Computed values

Formula  System  Functional  Remark  Core-electron binding energy shift ΔCEBE of O 1s from the O mean in the defect-free film [eV]
a-InGaZnO4 model prepared by cooling at 3 K/ps  O atom (neighbours In at 2.07 Å (which has 5 O), In at 2.11 Å (5 O), In at 2.15 Å (6 O); 2.51 Å from the defect) at an O vacancy holding one H (charge -1; as H on metal; the missing O was bonded to 1 In, 1 Ga and 2 Zn; nearest metals Ga at 1.7 Å, Zn at 1.9 Å, In at 2.4 Å, Zn at 2.5 Å and Ga at 3.5 Å)  r²SCAN ΔSCF  not checked against measurements; a learned potential made the glass; it may ionize in a larger cell; metals trap two of the electrons, and in HSE06 such forms are almost never as stable as charge +1; without the cell's charged background, about 0.2 eV higher per unit of positive charge  -0.46